Calculated properties

(111)-oriented copper with 4.6 × 10¹⁴ hydrogen atoms/cm² added to its bare surface, recoil ejection of CuH from the surface, CuH kicked as a unit along the outward surface normal, shared ligands included, bound by 9 Cu-Cu, 1 Cu-H and 2 H-Cu bonds, Cu 0.91 Å below the topmost atom, 0.66 nm² supercell, T = 0 K, one 5.276 eV recoil trajectory; r2SCAN molecular dynamics; z(13.99 fs) − z(0) for CuH 0.550 angstrom; z(27.17 fs) − z(0) for CuH 1.04 angstrom; z(40.34 fs) − z(0) for CuH 1.50 angstrom; z(57.94 fs) − z(0) for CuH 2.05 angstrom; z(75.54 fs) − z(0) for CuH 2.50 angstrom; z(102.15 fs) − z(0) for CuH 3.02 angstrom